First-principles data

Formula	Space group	System	Functional	Result
Fe2Pr5B6 (0001) surface	R-3m, rhombohedral	-	r²SCAN	surface energy 0.78 J/m²
LiSiB	F-43m	-	the relaxation of a second structure type (r2SCAN)	calculated change of the functional's gap to the ZrBeSi-type form -0.34 eV; change of volume to the ZrBeSi-type form 27.4 %
GaMnB	Cmcm, orthorhombic	double counting: fixed, bands: pbesol, kelvin: 600	PBEsol+DMFT at 600 K with a fixed double counting, paramagnetic	paramagnet's gap by DMFT 0.0 eV; mass enhancement by DMFT 4.00; electronic heat capacity coefficient γ by DMFT, per formula unit 39.3 mJ/(mol K²); paramagnet's largest lasting local moment along one axis by DMFT 1.50 μB; largest instantaneous local moment along one axis by DMFT 2.45 μB
Fe8Co2Ga	C2/m	(10-1) surface	r²SCAN	work function 4.51 eV
NiSeO3	Pnma, orthorhombic	-	r2SCAN+U+rVV10	density 5.67 g/cm³
CdCu2GeTe2S2	C2, monoclinic	-	r²SCAN	density 5.50 g/cm³; energy above competing phases 42 meV/atom; cohesive energy 3.24 eV/atom
IrSc6O12	R-3, rhombohedral	-	r²SCAN	formation energy -3.20 eV per atom
monoclinic FeGe (31-1) surface	-	-	r²SCAN	work function 4.38 eV
NiV	P4/mmm, tetragonal	-	r²SCAN	density 7.86 g/cm³; energy above competing phases 22 meV/atom; cohesive energy 4.84 eV/atom; states at Fermi level 0.86 per eV per atom
Ni3CuO6	Cmmm, orthorhombic	double counting: following, bands: pbesol, kelvin: 600	PBEsol+DMFT at 600 K with no U on the anions	magnetic ions' share of the states at the poorer edge of the gap by DMFT, taken as 0 if there is no gap or a wide band sets it 0.00 %
Zn2Ca6N (311) surface	Fm-3m, cubic	-	r²SCAN	surface energy 0.62 J/m²
ZnMgSe2	I-42d, tetragonal	-	r²SCAN	net magnetic moment 0.00 μB per atom
TaAcO4	Cmc21, orthorhombic	-	r²SCAN	volume 14.2 Å³ per atom
FeTcTi2	Fm-3m, cubic	-	PBEsol+DMFT at 600 K with a fixed double counting	magnetic ions' share of the states at the poorer edge of the gap by DMFT, taken as 0 if there is no gap or a wide band sets it 0.00 %; mean lasting moment of the Fe atoms by DMFT 0.28 μB
Co4ThLa	R3m, rhombohedral	-	r²SCAN	density 10.21 g/cm³; energy above competing phases 107 meV/atom; cohesive energy 4.78 eV/atom; states at Fermi level 0.52 per eV per atom
CoTa2B2	P4/mbm, tetragonal	-	PBEsol+DMFT at 600 K with a fixed double counting, paramagnetic	paramagnet's gap by DMFT 0.0 eV; mass enhancement by DMFT 2.37; electronic heat capacity coefficient γ by DMFT, per formula unit 43.0 mJ/(mol K²); largest instantaneous local moment along one axis by DMFT 1.62 μB; paramagnet's largest lasting local moment along one axis by DMFT 0.92 μB